RhRu4 (P-3m1); r2SCAN meta-GGA; volume: 14 Å³/atom
Ni8Cu (I4/mmm); r2SCAN meta-GGA; volume: 11 Å³/atom
Al2NP (Cm); GGA-PBEsol; volume: 15 Å³/atom
Ni2Co3Ru3 (Pmm2); r2SCAN meta-GGA (remark: doubtful); volume: 12 Å³/atom
LiAgIn4Se6I2 (P1); GGA-PBEsol; volume: 30 Å³/atom
Ta2CrZrC4 (C2/m); HSE06 hybrid DFT; volume: 11 Å³/atom
CoNb2Si2 (C2/m); PET-OMat-S (machine-learned potential); volume: 14 Å³/atom
KCN (Pmmn); DFT-LDA; volume: 20 Å³/atom